Computed values

the reaction Ir(CH2CHCHCH2)(Cp)* → Ir(cyclo[CCHCHCHCH])(CH2CHCHCH2)* + H* on Ir(111) precovered with 5.6 NH per nm², 1.61 nm² cell by harmonic transition-state theory on r2SCAN+rVV10//rev-vdW-DF2 (remark: the same calculation in rev-vdW-DF2 missed its lab check on clean surfaces' barriers; the layer rearranges into a lower form than its reference; the layer has a lower arrangement that the search missed; counts from the reactant's rearranged layer; the top may be too high, as its layer is in a higher form than the reactant's; the search may have missed a lower arrangement of the layer; may be too fast, as any rise to the separated fragments isn't counted) → log10 of the forward rate constant in s⁻¹ (200 °C) 8.5, log10 of the forward rate constant in s⁻¹ (300 °C) 9.2, log10 of the forward rate constant in s⁻¹ (400 °C) 9.6